Cu interstitial near the amorphous HfO2/amorphous In3GaZn2O8 interface (in amorphous In3GaZn2O8, 0.5 Å from interface 2, coordinated by 4 O and 1 Zn in charge state +3 and by 2 O and 1 Zn in charge state +1) was studied in HSE (remark: one site in one model; the glass itself may hold the carrier; includes a wider rearrangement of the stack; not converged with the cell's size), where its trap energy E_T − E_V for the +3/+2 transition, with respect to the a-In3GaZn2O8 valence band equals 0.51 eV, its depth of the (+3/+2) defect level below the conduction band edge of amorphous In3GaZn2O8 equals 1.75 eV, its trap energy E_T − E_V for the +3/+2 transition, with respect to the a-HfO2 valence band equals 0.49 eV and its depth of the (+3/+2) defect level below the conduction band edge of amorphous HfO2 equals 5.06 eV.